With r2SCAN+rVV10, we obtain for a hexagonal InN(0001)B/trigonal Li2CeN2(0001) junction, coincidence cell 2 a work of separation of 1.84 J/m², a shortest distance across of 2.01 Å and an interface dipole of 1.14 eV.
Calculations on CoAl(110)/TaN(10−10) (tungsten carbide structure) with r2SCAN+rVV10 yield a work of separation of 2.48 J/m², a work of adhesion (at most twice the metal's surface energy) of 2.48 J/m², a contact angle of 94.1 degrees and a spacing of 1.79 Å.